- NaLa2FeO6 (space group #14), element: O: r²SCAN+U surface oxygen vacancy formation energy 0.19 eV
- Ra4CuAsS3 (space group #194): r2SCAN meta-GGA bulk modulus 44 GPa
- CaScTiO4F (space group #62): HSE06 hybrid DFT calculated VBM–CBM gap 5.18 eV
- RbInO2 (space group #61), carriers: electrons: HSE06 hybrid DFT minimum direct CB1–CB2 splitting near the CBM (HSE06, up to 5 eV) 0.59 eV
- TaFeIr2Al2 (space group #164): r2SCAN meta-GGA magnetization M 0.00 μB/atom
- TiGe2 (titanium digermanide) (space group #63), (131) surface, slab: large: r2SCAN meta-GGA r²SCAN adsorption energy of F -1.59 eV
- GeAs4S8 (space group #216): G0W0 from r²SCAN calculated G0W0 band gap 1.49 eV
- NbOI3 (niobium oxide triiodide) (space group #5): r²SCAN+rVV10 bulk modulus 17 GPa
- Th3As5S (space group #59): r2SCAN meta-GGA E_f -1.43 eV per atom
- Hf8In4N5 (space group P-6m2), (0001) surface: r2SCAN meta-GGA ΔE_ads of undissociated H2O at the r²SCAN level -0.33 eV
- SrTiN2 (space group P4/nmm): revTPSS atomic volume 14.5 Å3/atom
- NaLiBe3O4 (space group #2), neutral V_O center: r2SCAN meta-GGA change in net magnetic moment per vacancy 0.00 μB